DFT results

Formula, System, Theory, Remark, Result
(2×1)-reconstructed Si(100) surface with each dimer atom capped by a single H, "etch step (*Si)2(*SiH)CH + F2(g) → (*Si)2CHF + *SiHF (F2 breaking the C-Si dimer bond; C in place of the reacting Si atom), 1.18 nm² cell", r2SCAN+rVV10, the product probably lies well above its usual form, "ΔZPE of reaction, from isolated reactants to product 0.09 eV"
"fluorinated monoclinic HfO2(001), with 7.6 bridging F per nm²", "etch step HF(g) → F (on 1 Hf) + H (on 1 O) (HF splitting its H-F bond, starting over Hf and O), 1.06 nm² cell", r2SCAN+rVV10, "the surface is metastable, as it has a lower form", ΔZPE of reaction (separated reactants → product) 0.10 eV
hydrogenated amorphous silicon carbide (SiC:H) with 42% H (modelled as Si40C44H60), "reaction Si-Si + NH3 → Si-NH2 + H-Si of one molecule with one Si-Si bond, at one 2.39 Å bond picked for a low product, with the attacked Si bonded to 1 H, 2 C and 1 Si, and the leaving Si to 2 C and 2 Si at angles of 95°, 115° and 130° to the bond", r2SCAN+rVV10, the glass is a bond-switching model, ZPE correction to the reaction energy (from the gas-phase molecule and pristine glass) 0.01 eV
otherwise H-covered Ge(001)-2×1, "reaction Ge2H6(g) → GeH3* + GeH3* (dissociative adsorption; GeH3 goes to the Sn atom and GeH3 to the Ge atom) at the two atoms of one dimer (bare Ge and bare Sn), 2.56 nm² cell", r2SCAN+rVV10, other bonds change too; the product isn't quite the equation's, ΔZPE of reaction (separated reactants → product) -0.05 eV